DFT results

intermetallic CuZr2 [C2/m], -2.4% (010) biaxial strain by PBEsol → largest Cu–ligand distance in the first coordination shell 3.301 Å, (010) out-of-plane strain 2.991 %
intermetallic Co2AgCu [P2/m], +1.5% (001) biaxial strain by PBEsol → largest Cu–ligand distance in the first coordination shell 2.630 Å, (001) out-of-plane strain -0.996 %
CuH4CoO4 [P-1], ε_[100] = -1.6%, uniaxial by rVV10 → largest Cu–ligand distance in the first coordination shell 2.035 Å, strain averaged over the two transverse directions 0.558 %
Cu3Se2 (copper selenide) [Cmm2], -1.2% (001) biaxial strain by r2SCAN → largest Cu–ligand distance in the first coordination shell 2.617 Å, (001) out-of-plane strain 1.459 %
intermetallic CuAl7 [C2/m], at 6 GPa by PBEsol → largest Cu–ligand distance in the first coordination shell 2.752 Å, volumetric change -5.630 %
intermetallic Ag2CuSn [Pmm2], +2% (001) biaxial strain by PBE → largest Cu–ligand distance in the first coordination shell 3.086 Å, (001) out-of-plane strain -2.169 %
příbramite (CuSbSe2), -2% (010) biaxial strain by PBE → largest Cu–ligand distance in the first coordination shell 2.433 Å, (010) out-of-plane strain 1.459 %
intermetallic Ag5CuSn2 [Pmm2], -2% (010) biaxial strain by PBE → largest Cu–ligand distance in the first coordination shell 3.055 Å, (010) out-of-plane strain 2.701 %
intermetallic Ag2Cu3Al3 [C2/m], at 2 GPa by r2SCAN → largest Cu–ligand distance in the first coordination shell 3.237 Å, volumetric change -1.569 %
intermetallic AuCu5Sn6 [C2/m], +1.5% (010) biaxial strain by PBE → largest Cu–ligand distance in the first coordination shell 2.832 Å, (010) out-of-plane strain -1.639 %
AuCuSn2 [Pnnm], -1% uniaxial strain along [010] by r2SCAN → largest Cu–ligand distance in the first coordination shell 2.874 Å
intermetallic CuAl5 [Pmmn], at 3 GPa by r2SCAN → largest Cu–ligand distance in the first coordination shell 2.805 Å, volumetric change -2.944 %
intermetallic Cu4CoNiSn2 [Amm2], ε_[001] = -1.2%, uniaxial by PBE → largest Cu–ligand distance in the first coordination shell 2.842 Å, strain averaged over the two transverse directions 0.396 %
intermetallic AgCu2Sn [Pm], ε_[010] = +1.6%, uniaxial by LDA → largest Cu–ligand distance in the first coordination shell 3.060 Å, strain averaged over the two transverse directions -0.714 %
intermetallic Ag2Cu3InSn2 [Pm], +1% (100) biaxial strain by r2SCAN → largest Cu–ligand distance in the first coordination shell 2.961 Å, (100) out-of-plane strain -0.969 %
CuInCl4 (copper indium chloride) [P2/m], at 2 GPa by PBE+D3(BJ) → largest Cu–ligand distance in the first coordination shell 2.525 Å, volumetric change -7.378 %